Computed values

RbLi2VO4 [I-42m] by DFT-PBEsol -> bulk modulus 55 GPa
NiMnPt2Co4Cu4 [I4/mmm] by PBEsol+DMFT -> largest lasting moment of a d shell in the paramagnet 3.712 μB, largest instantaneous moment of a d shell 3.829 μB
Pt3S2Se4 [P3m1] by HISS -> calculated smallest direct gap 1.372 eV
Au6TeSe6 [R-3m] by WC -> density of states within about 0.4 eV of the Fermi level 0.445 states/eV per atom